Calculated properties

At the HSE06//r²SCAN+rVV10 level, initially bare tetragonal SrTiO3(001), SrO-ended, after adsorbing 7.4 HF per nm² (1.21 nm² cell) (remark: a rebuilt layer, which a real surface needn't reach) shows a highest occupied level of the slab's upper half (relative to vacuum) of -7.11 eV and a lowest unoccupied level of the slab's upper half (relative to vacuum) of -3.52 eV.
At the HSE06 on r²SCAN geometries level, an H atom (neighbours Zn at 1.65 Å (which has 3 O), In at 1.88 Å (5 O); nearest O at 2.44 and 2.66 Å) at an O vacancy with one H 2.7 Å away (charge 0; as H on metal; the missing O was bonded to 1 In and 3 Zn; the metals nearest to the vacant site are Zn at 1.9 Å, Zn at 2.0 Å, In at 2.2 Å, Zn at 2.2 Å and Zn at 3.1 Å) in a-InGaZnO (In:Ga:Zn = 5:1:6) (remark: not checked against measurements; a learned potential made the glass; it may ionize in a larger cell; this form is never the stable one in HSE06) shows an isotropic ¹H hyperfine coupling of 23.8 MHz, a principal ¹H hyperfine value (smallest in size) of 21.7 MHz, a principal ¹H hyperfine value (middle in size) of 22.1 MHz and a principal ¹H hyperfine value (largest in size) of 27.6 MHz.
At the r2SCAN level, an In atom (bonded to 5 O; 3.70 Å from the defect) at interstitial H (charge -1; as H on metal; nearest metals Zn at 1.7 Å, Zn at 1.8 Å, Zn at 1.9 Å, Ga at 3.5 Å and In at 3.5 Å) in amorphous In-Ga-Zn oxide (In:Ga:Zn = 2:1:3) (remark: not checked against measurements; a learned potential made the glass; usually not the lowest form at this charge; includes a lasting rearrangement of the glass; without the cell's charged background, about 0.2 eV higher per unit of positive charge; with the core hole its sign may differ) shows an initial-state In 1s binding-energy shift (relative to its element's mean in the defect-free film) of -0.12 eV and an initial-state In 1s binding-energy shift (relative to the same atom without the defect) of 0.12 eV.
At the RPBE//r²SCAN+rVV10 level, the reaction H2Se(g) → SeH* + H* (dissociative adsorption) at the two atoms of one dimer (bare Ge and bare Ge) on bare Ge(001)-2×1 surface (2.56 nm² cell) (remark: not checked against measurements) shows an adsorption energy before reaction (negative if bound) of -0.32 eV and a reaction energy (from the separated reactants to the product) of -1.20 eV.
At the HSE06 level, Fe on the Al site (FeAl) in AlN (charge 0, spin 5/2, about C3v symmetry, nucleus: N with 3 Al at 1.88 Å and 1 Fe at 1.97 Å, 1.97 Å from the atom with the most spin) shows a principal ¹⁴N hyperfine value (smallest in size) of 3.20 MHz, a principal ¹⁴N hyperfine value (middle in size) of 3.20 MHz, a principal ¹⁴N hyperfine value (largest in size) of 5.96 MHz and a core-polarization part of the isotropic ¹⁴N hyperfine coupling of -1.59 MHz.
At the LAK on r²SCAN geometries level, an O atom (bonded to 1 In and 4 Zn; to 1 In and 3 Zn without the defect; 2.89 Å from the defect) at an O vacancy holding one H (charge +1; as H on metal; the missing O was bonded to 1 In and 3 Zn; nearest metals Zn at 1.9 Å, Zn at 2.0 Å, In at 2.3 Å, Zn at 2.6 Å and Zn at 3.4 Å) in indium zinc oxide (amorphous, 1 In per 2 Zn) (remark: such values missed their lab check; a learned potential made the glass) shows a quadrupole coupling C_Q of ¹⁷O of -2.07 MHz.
According to r²SCAN with semicore states, an In atom (bonded to 5 O at 2.05 to 2.26 Å) in amorphous In-Ga-Zn oxide (In:Ga:Zn = 10:1:1) (defect-free, quenched sample 7) (remark: such values missed their lab check, which had only other elements; a learned potential made the glass) has a quadrupole coupling C_Q of ¹¹⁵In of 318 MHz.
According to r²SCAN with semicore states, a Ga atom (bonded to 4 O at 1.82 to 1.89 Å) (the lower in coupling of 2 such) in gallium zinc oxide (amorphous, 1 Ga per 1 Zn) (defect-free, quenched sample 7) (remark: such values missed their lab check; a learned potential made the glass) has a quadrupole coupling C_Q of ⁷¹Ga of -21.3 MHz.